{"formula": "trigonal Pd₃Bi₅Te", "sg": "P3m1", "xc": "PBEsol with the coupling to phonons, with spin-orbit coupling", "Sommerfeld coefficient with SOC [mJ/(mol K²)]": 14.08}
{"formula": "La2PbSe", "sg": "P4/mmm", "xc": "PBEsol with the coupling to phonons, with spin-orbit coupling", "Sommerfeld coefficient with SOC [mJ/(mol K²)]": 2.65}